[r2SCAN+rVV10] (2×1)-reconstructed Ge(100) with OH/H-capped dimers (one of each per dimer), every OH on the same side of the row, etch step (*Ge)2(*GeH)Ge(OH) + HF(g) + H2O(g) → (*Ge)2(*GeH)GeF + H2O(g) + H2O(g) (HF replacing OH, with H2O as the proton's relay), at a site where one Ge atom starts bonded to O at 1.80, Ge at 2.44, Ge at 2.45, Ge at 2.51 Å, 1.28 nm² cell: new germanium–fluorine bond length in the product = 1.76 angstrom